{"compound": "triclinic Sr2Sc2B4O11", "space_group": "P-1, triclinic", "system": "electron transport", "method": "HSE06 with spin–orbit coupling", "remark": "The electrons are so heavy that they may hop rather than move in bands, which the calculation assumes", "maximum PF/τ at 300 K [×10¹⁰ W/(m K² s)]": 7.2, "maximum PF/τ at 600 K [×10¹⁰ W/(m K² s)]": 8.5, "maximum PF/τ at 900 K [×10¹⁰ W/(m K² s)]": 10}
{"compound": "monoclinic ZnLi2GeS4", "space_group": "Pc, monoclinic", "system": "electron transport", "method": "HSE06 with spin–orbit coupling", "maximum PF/τ at 300 K [×10¹⁰ W/(m K² s)]": 20, "maximum PF/τ at 600 K [×10¹⁰ W/(m K² s)]": 36, "maximum PF/τ at 900 K [×10¹⁰ W/(m K² s)]": 44}
{"compound": "orthorhombic barium metaphosphate", "space_group": "P212121, orthorhombic", "system": "electron transport", "method": "HSE06 with spin–orbit coupling", "maximum PF/τ at 300 K [×10¹⁰ W/(m K² s)]": 2.9, "maximum PF/τ at 600 K [×10¹⁰ W/(m K² s)]": 8.1, "maximum PF/τ at 900 K [×10¹⁰ W/(m K² s)]": 14}
{"compound": "TlPd3O4", "space_group": "Fm-3m", "system": "electrons", "method": "HSE06 with spin–orbit coupling", "maximum PF/τ at 300 K [×10¹⁰ W/(m K² s)]": 3.1, "maximum PF/τ at 600 K [×10¹⁰ W/(m K² s)]": 8.4, "maximum PF/τ at 900 K [×10¹⁰ W/(m K² s)]": 14}
{"compound": "orthorhombic ZnCd2S3", "space_group": "Imm2, orthorhombic", "system": "electron transport", "method": "r²SCAN with spin–orbit coupling", "maximum PF/τ at 300 K [×10¹⁰ W/(m K² s)]": 1.6, "maximum PF/τ at 600 K [×10¹⁰ W/(m K² s)]": 4.5, "maximum PF/τ at 900 K [×10¹⁰ W/(m K² s)]": 8.1}
{"compound": "CsLiMoO4", "space_group": "F-43m", "system": "holes", "method": "r²SCAN with spin–orbit coupling", "maximum PF/τ at 300 K [×10¹⁰ W/(m K² s)]": 31, "maximum PF/τ at 600 K [×10¹⁰ W/(m K² s)]": 42, "maximum PF/τ at 900 K [×10¹⁰ W/(m K² s)]": 44}
{"compound": "triclinic Se2S", "space_group": "P1, triclinic", "system": "electron transport", "method": "r²SCAN with spin–orbit coupling", "maximum PF/τ at 300 K [×10¹⁰ W/(m K² s)]": 8.4, "maximum PF/τ at 600 K [×10¹⁰ W/(m K² s)]": 19, "maximum PF/τ at 900 K [×10¹⁰ W/(m K² s)]": 31}
{"compound": "rhombohedral Sn3MgCu2S8", "space_group": "R-3m, rhombohedral", "system": "electron transport", "method": "r²SCAN with spin–orbit coupling", "remark": "The undoped crystal's own electrons and holes change the coefficient by 10 μV/K or more up to 10¹⁹ per cm³ at 900 K, and the second set's often at heavier doping and lower temperature too. Those values hang on the gap, and on giving electrons and holes the same relaxation time. r2SCAN usually makes a gap too narrow. HSE06 gives these bands a gap of 1.40 eV", "maximum PF/τ at 300 K [×10¹⁰ W/(m K² s)]": 11, "maximum PF/τ at 600 K [×10¹⁰ W/(m K² s)]": 29, "maximum PF/τ at 900 K [×10¹⁰ W/(m K² s)]": 49}
{"compound": "orthorhombic TiSc2O5", "space_group": "Cmc21, orthorhombic", "system": "mobile holes (h⁺)", "method": "r²SCAN with spin–orbit coupling", "maximum PF/τ at 300 K [×10¹⁰ W/(m K² s)]": 12, "maximum PF/τ at 600 K [×10¹⁰ W/(m K² s)]": 27, "maximum PF/τ at 900 K [×10¹⁰ W/(m K² s)]": 34}
{"compound": "rhombohedral HgMgTe2", "space_group": "R3m, rhombohedral", "system": "electron transport", "method": "HSE06 with spin–orbit coupling", "maximum PF/τ at 300 K [×10¹⁰ W/(m K² s)]": 1.1, "maximum PF/τ at 600 K [×10¹⁰ W/(m K² s)]": 3.0, "maximum PF/τ at 900 K [×10¹⁰ W/(m K² s)]": 5.6}
{"compound": "monoclinic PbS3", "space_group": "P21/m, monoclinic", "system": "mobile holes (h⁺)", "method": "r²SCAN with spin–orbit coupling", "remark": "The undoped crystal's own electrons and holes change the coefficient by 10 μV/K or more up to 10¹⁸ per cm³ at 600 K and up to 10¹⁹ at 900 K, and the second set's often at heavier doping and lower temperature too. Those values hang on the gap, and on giving electrons and holes the same relaxation time. r2SCAN usually makes a gap too narrow. HSE06 gives these bands a gap of 0.60 eV", "maximum PF/τ at 300 K [×10¹⁰ W/(m K² s)]": 3.9, "maximum PF/τ at 600 K [×10¹⁰ W/(m K² s)]": 11, "maximum PF/τ at 900 K [×10¹⁰ W/(m K² s)]": 22}
{"compound": "orthorhombic yttrium sulfide", "space_group": "Pnma, orthorhombic", "system": "mobile holes (h⁺)", "method": "r²SCAN with spin–orbit coupling", "remark": "The undoped crystal's own electrons and holes change the coefficient by 10 μV/K or more up to 10¹⁸ per cm³ at 900 K, and the second set's often at heavier doping and lower temperature too. Those values hang on the gap, and on giving electrons and holes the same relaxation time. r2SCAN usually makes a gap too narrow. HSE06 gives these bands a gap of 1.44 eV", "maximum PF/τ at 300 K [×10¹⁰ W/(m K² s)]": 5.8, "maximum PF/τ at 600 K [×10¹⁰ W/(m K² s)]": 13, "maximum PF/τ at 900 K [×10¹⁰ W/(m K² s)]": 18}
{"compound": "kyawthuite (bismuth antimonate)", "system": "mobile holes (h⁺)", "method": "r²SCAN with spin–orbit coupling", "maximum PF/τ at 300 K [×10¹⁰ W/(m K² s)]": 10, "maximum PF/τ at 600 K [×10¹⁰ W/(m K² s)]": 24, "maximum PF/τ at 900 K [×10¹⁰ W/(m K² s)]": 31}
{"compound": "BaSrAs2", "space_group": "P-62m", "system": "electrons", "method": "r²SCAN with spin–orbit coupling", "remark": "The undoped crystal's own electrons and holes change the coefficient by 10 μV/K or more up to 10¹⁸ per cm³ at 600 K and up to 10¹⁹ at 900 K, and the second set's often at heavier doping and lower temperature too. Those values hang on the gap, and on giving electrons and holes the same relaxation time. r2SCAN usually makes a gap too narrow. HSE06 gives these bands a gap of 0.82 eV", "(S²σ/τ)_max at T = 300 K subject to abs(S) ≥ 100 μV/K [×10¹⁰ W/(m K² s)]": 23}
{"compound": "orthorhombic VZn2N3", "space_group": "Cmc21, orthorhombic", "system": "mobile holes (h⁺)", "method": "r²SCAN with spin–orbit coupling", "maximum PF/τ at 300 K [×10¹⁰ W/(m K² s)]": 10, "maximum PF/τ at 600 K [×10¹⁰ W/(m K² s)]": 26, "maximum PF/τ at 900 K [×10¹⁰ W/(m K² s)]": 38}
{"compound": "CuAlTeSe", "space_group": "Cc", "system": "electrons", "method": "r²SCAN with spin–orbit coupling", "maximum PF/τ at 300 K [×10¹⁰ W/(m K² s)]": 12, "maximum PF/τ at 600 K [×10¹⁰ W/(m K² s)]": 45, "maximum PF/τ at 900 K [×10¹⁰ W/(m K² s)]": 83}
{"compound": "orthorhombic SnAg2SrSe4", "space_group": "I222, orthorhombic", "system": "mobile holes (h⁺)", "method": "HSE06 with spin–orbit coupling", "maximum PF/τ at 300 K [×10¹⁰ W/(m K² s)]": 2.8, "maximum PF/τ at 600 K [×10¹⁰ W/(m K² s)]": 7.8, "maximum PF/τ at 900 K [×10¹⁰ W/(m K² s)]": 14}
{"compound": "orthorhombic BaSbO4B", "space_group": "Pnma, orthorhombic", "system": "electron transport", "method": "HSE06 with spin–orbit coupling", "maximum PF/τ at 300 K [×10¹⁰ W/(m K² s)]": 14, "maximum PF/τ at 600 K [×10¹⁰ W/(m K² s)]": 33, "maximum PF/τ at 900 K [×10¹⁰ W/(m K² s)]": 46}
{"compound": "triclinic HZO", "space_group": "P-1, triclinic", "system": "mobile holes (h⁺)", "method": "r²SCAN with spin–orbit coupling", "maximum PF/τ at 300 K [×10¹⁰ W/(m K² s)]": 14, "maximum PF/τ at 600 K [×10¹⁰ W/(m K² s)]": 28, "maximum PF/τ at 900 K [×10¹⁰ W/(m K² s)]": 40}
{"compound": "monoclinic Ga2CuAgTe2Se2", "space_group": "C2, monoclinic", "system": "electron transport", "method": "HSE06 with spin–orbit coupling", "maximum PF/τ at 300 K [×10¹⁰ W/(m K² s)]": 1.8, "maximum PF/τ at 600 K [×10¹⁰ W/(m K² s)]": 6.6, "maximum PF/τ at 900 K [×10¹⁰ W/(m K² s)]": 15}
{"compound": "tetragonal InKTe2", "space_group": "I4/mcm, tetragonal", "system": "electron transport", "method": "HSE06 with spin–orbit coupling", "(S²σ/τ)_max at T = 300 K subject to abs(S) ≥ 100 μV/K [×10¹⁰ W/(m K² s)]": 2.5, "(S²σ/τ)_max at T = 600 K subject to abs(S) ≥ 100 μV/K [×10¹⁰ W/(m K² s)]": 31}
{"compound": "Ag2TeS", "space_group": "Cmc21", "system": "electrons", "method": "r²SCAN with spin–orbit coupling", "remark": "The undoped crystal's own electrons and holes change the coefficient by 10 μV/K or more up to 10²⁰ per cm³ at 300 K, up to 10²¹ at 600 K and up to 10²¹ at 900 K, and the second set's often at heavier doping and lower temperature too. Those values hang on the overlap, and on giving electrons and holes the same relaxation time. r2SCAN can close a real gap. HSE06 gives these bands no gap", "maximum PF/τ at 300 K [×10¹⁰ W/(m K² s)]": 1.9, "maximum PF/τ at 600 K [×10¹⁰ W/(m K² s)]": 7.3, "maximum PF/τ at 900 K [×10¹⁰ W/(m K² s)]": 15}
{"compound": "orthorhombic Bi2Se2S", "space_group": "Immm, orthorhombic", "system": "electron transport", "method": "r²SCAN with spin–orbit coupling", "remark": "The undoped crystal's own electrons and holes change the coefficient by 10 μV/K or more up to 10¹⁸ per cm³ at 300 K, up to 10¹⁹ at 600 K and up to 10²⁰ at 900 K, and the second set's often at heavier doping and lower temperature too. Those values hang on the gap, and on giving electrons and holes the same relaxation time. r2SCAN usually makes a gap too narrow. HSE06 gives these bands a gap of 0.10 eV", "maximum PF/τ at 300 K [×10¹⁰ W/(m K² s)]": 15, "maximum PF/τ at 600 K [×10¹⁰ W/(m K² s)]": 48, "maximum PF/τ at 900 K [×10¹⁰ W/(m K² s)]": 86}
{"compound": "monoclinic C8H6CdClN3O3S", "space_group": "P21, monoclinic", "system": "mobile holes (h⁺)", "method": "r²SCAN with spin–orbit coupling", "maximum PF/τ at 300 K [×10¹⁰ W/(m K² s)]": 5.6, "maximum PF/τ at 600 K [×10¹⁰ W/(m K² s)]": 5.9, "maximum PF/τ at 900 K [×10¹⁰ W/(m K² s)]": 5.5}